Computed values

[r2SCAN meta-GGA] manganese monoxide [R-3m], point defect Bi_Mn, (0001)-oriented, in-plane biaxial strain of -3.6%, 1 of 14 sites doped (remark: doubtful: it includes the strain energy of another functional's geometry): substitution energy = 5.64 eV